KLa2MnO5 [Immm] / hybrid DFT (HSE06) / volume per atom: 15.2 A^3/atom
1T-TaS2 [P-3m1], I substituting for S, 5.56% I / r2SCAN+rVV10 / lattice parameter a: 3.373 Å / unit-cell edge length c: 6.222 Å / ⟨d⟩ from the doped site to its 3 NNs: 2.759 Å / atomic volume change ΔΩ/Ω_0: 5.007 %
Zr2InN (001) surface [Cmcm], 4.6 Å thick film / r2SCAN+SOC / density of electronic states g(E) within roughly 0.2 eV on either side of the Fermi level: 0.539 states/eV per atom
WRh3 (001) surface [Pmmn], 14.2 Å thick film / r2SCAN+D3(BJ)+SOC / E_vac − E_F: 4.94 eV
ZrSnS2Se2 [C2/m], In at the Sn position, substituted fraction x = 1/6 / HSE06+D3(BJ) / calculated largest spacing between adjacent energy levels near the Fermi level: 0.476 eV / calculated HOMO-LUMO energy gap ΔE_HL: 0.000 eV
La2Ni3Si2 [C2/m] / PET-OMat-S (machine-learned potential) / ΔH_f: -0.62 eV/atom
WTi2VC4 [C2/m] / hybrid DFT (HSE06) / calculated band gap: 0.00 eV
InGa3Al2As6 [P1], neutral As-site vacancy (site 3 of 6), pure-element reservoirs, 24-atom supercell / DFT (LDA) (remark: doubtful: it includes the strain energy of another functional's geometry) / ΔE_f: 3.30 eV